Task: estimate the PBEsol result for WSn3S6Te2 in #156 (on the lattice of WMo3S6Te2) (remark: doubtful).
Answer: density of states within about 0.4 eV of the Fermi level 0.304 states/eV per atom

Task: estimate the r²SCAN-L result for HfTi2Pt9 in P-3m1.
Answer: density of states within about 0.4 eV of the Fermi level 0.615 states/eV per atom

Q: What does r2SCAN give for Nb2TaTiSi2 in #71?
A: The density of states within about 0.4 eV of the Fermi level is 0.512 states/eV per atom and the highest zone-centre vibration of the computed cell is 411.9 cm⁻¹.

Q: What does LDA give for Mg5CdPt4Au2 in #139 (at 15 GPa) (remark: doubtful)?
A: The density of states within about 0.4 eV of the Fermi level is 0.220 states/eV per atom.

Q: What does SCAN+rVV10 give for BaPbIn2N2 in #74?
A: The density of states within about 0.4 eV of the Fermi level is 0.292 states/eV per atom.

Task: estimate the PBEsol result for Hf5TiS6 in #189 (+1% biaxial strain in the (0001) plane).
Answer: density of states within about 0.4 eV of the Fermi level 0.162 states/eV per atom, energy relative to the unstrained cell 2.617 meV/atom and mean in-plane stress, positive in tension 2.567 GPa

Q: What does HSE06 give for Ba2La2InGa3Al4 in #107 (on the lattice of Ba2Sr2InGa3Al4)?
A: The density of states within about 0.4 eV of the Fermi level is 0.577 states/eV per atom.

Q: What does r2SCAN give for La3P2Se in C2/m?
A: The density of states within about 0.4 eV of the Fermi level is 0.330 states/eV per atom and the highest zone-centre vibration of the computed cell is 266.0 cm⁻¹.